We ran r²SCAN on alpha-PbO2-type GeO₂(110) and found that its surface energy per unit area is 1.4 J m⁻².

When the Clᵢ defect in hexagonal IrB (space group P6̄m2) is calculated with r²SCAN, the volume occupied by a single inserted Cl atom is 25.8 Å3 and the Cl-induced change in net cell magnetic moment (one atom added) is 0.00 Bohr magnetons.

When monoclinic Rb₃SmF₆ (space group P2₁/c) is calculated with r2SCAN+rVV10, the elongation of the Wulff shape is 1.01, the equilibrium morphology flatness is 1.026, the area fraction of the dominant facet family in the Wulff shape is 19 %, the area-averaged γ of the equilibrium crystal shape (ECS) is 0.38 J m⁻², the formation energy of a 5-nanometer particle is -3.491 eV per atom and the Wulff shape sphericity Ψ is 0.96.

We ran a learned potential, on slabs that it relaxed and DFT didn't on monoclinic SrHf(PO₄)₂ (space group C2/m) (face: (3 1 2)) and found that its weighted surface energy ⟨γ⟩ from the Wulff construction (slabs optimised with an ML potential, not with DFT) is 0.91 J m⁻², its relative area of the predominant {hkl} family on the equilibrium crystal shape (ECS), from MLIP-optimized slabs without DFT reoptimization is 48 %, its flatness of the Wulff construction from slabs optimized with a machine-learned interatomic potential and not with DFT is 1.34, its equilibrium crystal shape (ECS) elongation from MLFF-relaxed slabs without DFT relaxation is 1.2, its sphericity Ψ of the Wulff construction from slabs optimized with a machine-learned interatomic potential and not with DFT is 0.87 and its relative area of the {312} form in the equilibrium morphology (slabs optimised with a machine-learning force field, not by DFT) is 0.00 %.

When rhombohedral CaHfN₂(101̄4) (space group R3̄m) is calculated with r²SCAN, the surface energy per unit area is 1.1 J m⁻².

When tetragonal Cu₃NbO₄(110) (space group I4̄2m) (different surface termination) is calculated with r²SCAN (remark: perhaps lowered by a distortion), the surface energy per unit area is 0.5 J m⁻².

We ran r²SCAN on hexagonal Y₃NiAl₃Ge₂ (space group P6̄2m) and found that its bulk modulus B is 92 GPa.

When tetragonal Pd₂Ge(112) (space group I4/mmm) is calculated with r²SCAN, the electron work function is 4.7 eV.